Simulation summary

| Crystal | Space group | System | Method | Remark | Result | experiment |
|---|---|---|---|---|---|---|
| Ti₅WCo₄ | P4/mmm, no. 123 | - | WC | - | calculated band gap 0.00 eV | - |
| MnFe₂Al₃ | Cmmm, no. 65 | under 8 GPa pressure | PBEsol+DMFT | - | maximum dynamically screened moment of a d shell in the paramagnetic state 2.272 μ_B; largest unscreened (instantaneous) d-shell local moment 2.706 μ_B | - |
| TiZr3SSe7 | P3m1 | +2.4% biaxial strain in the (0001) plane | HSEsol | - | calculated lowest direct bandgap 0.897 eV | - |
| Co₃NiAl₂ | Cm, no. 8 | (100) biaxial strain, ε∥ = +1.6%, ε⊥ = 0 | HSEsol | - | net magnetization 0.98 μ_B/atom | - |
| La₂MnIr₃As₄ | P4̄m2, no. 115 | - | SevenNet-0 (machine-learned potential) | - | incompressibility 106 GPa | - |
| C40 chromium disilicide | P6₂22, no. 180 | - | r²SCAN | - | formation enthalpy -0.24 eV atom⁻¹ | formation enthalpy -80 kJ/mol (298 K) |
| Ga₃BP₄ | I4̄2m, no. 121 | Fmm2 ordered phase | HSE | doubtful: it includes the strain energy of another functional's geometry | total energy with respect to the P4̄m2-ordered phase -59.23 meV atom⁻¹ | - |
| GeSn₃S₅Te₃ | P3m1, no. 156 | - | r²SCAN+D3(BJ) | - | volume per atom 25.5 Å³ per atom | - |
| Ru₂Pt₂PdMn₂Ni | C2/m, no. 12 | lattice parameters set to Fe₂Pt₂PdMn₂Ni values | N12 | doubtful | DOS within ~0.2 eV of EF 1.346 states/eV per atom; spin polarisation of the electronic states near the Fermi level 27.57 %; largest atomic spin magnetic moment 3.186 μ_B | - |
| SnPtTe₄ | Imma, no. 74 | - | SCAN | - | formation enthalpy -0.28 eV atom⁻¹ | - |
| RhPt₂AlGa | Cmmm, no. 65 | (100) in-plane biaxial strain of +2.4% | r²SCAN | - | unit cell dimension a 2.871 Å; unit cell dimension b 17.22 Å; c lattice constant 6.069 Å; theoretical density 13.06 g/cm3; ⟨dNN⟩ 2.576 Å; minimum first-shell distance around Al 2.566 Å | - |
| fergusonite YNbO4 | C2/c | +3.38% shear strain between [100] and [010] | HSE | - | calculated band gap 5.30 eV | unstrained YNbO4 (C2/c): band gap 4.1 eV |
| LaCuGe | P6̄m2, no. 187 | (0001) biaxial strain, ε∥ = +1.5%, ε⊥ = 0 | WC | - | DOS within ~0.2 eV of EF 0.668 states/eV per atom; mean Fermi velocity ⟨vF⟩ 2.541 10⁵ m/s; strain energy Es 6.628 meV atom⁻¹; average in-plane stress (tensile positive) 3.174 GPa | - |
| Ni₅IrGe₃ | Amm2, no. 38 | - | GGA-PBEsol | - | theoretical density 10.82 g/cm3; ⟨dNN⟩ 2.355 Å; unit cell dimension a 2.821 Å; unit cell dimension b 11.54 Å; c lattice constant 6.634 Å; mean Ir-site bond distance (CN = 11) 2.629 Å | - |
| C6H4IN3 | Fdd2 | - | rVV10 | doubtful | electron effective mass m* 1.44 mₑ | - |
| Tl2GeBr3Cl2I | Cm | - | GGA-PBEsol | - | volume per atom 29.4 Å³ per atom | - |
| Mg₅Zn | Amm2, no. 38 | (100) in-plane biaxial strain of +2% | PET-OMAD-S (machine-learned potential) | - | strain energy Es 3.773 meV atom⁻¹; average in-plane stress (tensile positive) 1.404 GPa | - |
| MgHg₃S₄ | R3m, no. 160 | - | TM | - | formation enthalpy -0.45 eV atom⁻¹ | - |
| TiPt₂S₆ | R3̄, no. 148 | under 6 GPa pressure | HSE06+D3 | - | unit cell dimension a 5.914 Å; c lattice constant 15.11 Å; theoretical density 6.861 g/cm3; ⟨dNN⟩ 2.364 Å; minimum first-shell distance around S 2.361 Å; first-shell S bond distance (max.) 2.393 Å | - |
| Ba₅Hf₄S₁₃ | I4/mmm, no. 139 | - | MACE-MPA-0 (machine-learned potential) | - | volume per atom 25.8 Å³ per atom | - |
| SrAg2GeS4 | Pmn21 | - | r²SCAN | - | formation enthalpy -0.85 eV atom⁻¹ | - |
| Y₃GaO₆ | Cmc2₁, no. 36 | - | DFT-LDA | doubtful | direction-averaged hole mass mh (harmonic mean) 1.847 mₑ | - |
| CdHg₃Se₂Te₂ | Cmm2, no. 35 | lattice parameters set to MgHg₃Se₂Te₂ values | HSE | - | calculated band gap 0.20 eV | - |
| La₄Y₂Ge₃Se₃ | P1̄, no. 2 | - | r²SCAN | - | volume per atom 28.5 Å³ per atom | - |
| BiSb₃S₂Se₂Te₂ | Pm, no. 6 | uniaxial strain ∥ [100]: -1.2% | PET-MAD-S 1.6+D3(BJ) (machine-learned potential) | - | strain energy Es 0.642 meV atom⁻¹; stress along the uniaxial loading direction (positive for tension) -0.588 GPa | - |
| TiFeNi₂ | I4/mmm, no. 139 | lattice parameters set to TiFePt₂ values | r²SCAN | doubtful | net magnetization 0.69 μ_B/atom | - |
| MgSc₂Rh | P4/mmm, no. 123 | - | MACE-MPA-0 (machine-learned potential) | without LO-TO splitting | highest-frequency Γ mode without LO–TO splitting 215 cm⁻¹ | - |
| Ti₃Co₃IrAl | C222₁, no. 20 | - | r²SCAN | - | net magnetization 0.37 μ_B/atom | - |
| Zr₅Zn₂Al | I4/mmm, no. 139 | - | GGA-PBEsol | - | volume per atom 19.1 Å³ per atom | - |
| V₄C₃O | R3̄m, no. 166 | - | GGA-PBEsol | - | volume per atom 8.9 Å³ per atom | - |
| Mo₂Co₅Ru | Amm2, no. 38 | - | HSE | - | DOS within ~0.2 eV of EF 0.435 states/eV per atom | - |
| W₅Co₂Ni₅ | C2/m, no. 12 | - | GGA-PBEsol | - | mean W-site bond distance (CN = 12) 2.612 Å | - |